Computed values

cubic C₄TaTi₃ (space group Pm-3m), neutral C vacancy (next to 6 Ti), 32-atom supercell / r2SCAN / avg. 1NN radial relaxation around the defect (+ outward, − inward) 0.112 Å / maximum host-atom displacement 0.112 Å
tetragonal O₂Zr, Te on the Zr site, 1 out of 8 / optB88-vdW / calculated widest band gap in the vicinity of the Fermi level 3.317 eV / calculated energy separation between the highest filled and lowest empty states 3.317 eV [measured: undoped O2Zr (tetragonal, P42/nmc): band gap 5.8 eV]
rhombohedral Cl₆InTiTl₂ (space group R-3) / PBEsol / bulk elastic modulus 15 GPa
rhombohedral Ga₇Te₁₀ (space group R32), Hg on the Ga site (site 1 of 3), 1 out of 14 / LDA (remark: doubtful: it includes the strain energy of another functional's geometry) / substitution energy E_sub 0.8 eV
monoclinic Ba₃LaS₄ (space group P2/c), neutral Ba vacancy (site 3 of 3), 32-atom supercell / HSE12 / average DOS within approximately ±0.4 eV of the Fermi level 0.205 states/eV per atom
trigonal GaRh₃Sc₂ (space group P-3m1), neutral Sc vacancy (site 1 of 3), 36-atom supercell / PBEsol / average DOS within approximately ±0.4 eV of the Fermi level 0.312 states/eV per atom
Nb4NiPt3Si8 (space group I-42m) / PBEsol / volume 15 Å3/atom
CrAl2 (space group Cmcm), neutral Cr vacancy, 48-atom cell, Cr-rich / PET-OMat-S (machine-learned potential) (remark: doubtful: it relaxed to a cell whose proportions differ from the given one's by over 8%) / ΔEf 1.1 eV